Simulation summary

r2SCAN gives SrBe13 intermetallic (Fm-3c, cubic) a heat of formation of -0.1 eV/atom.
r2SCAN predicts that Pd9Al2Sb (palladium aluminum antimonide) (P4/mmm, tetragonal) has a heat of formation of -0.5 eV/atom.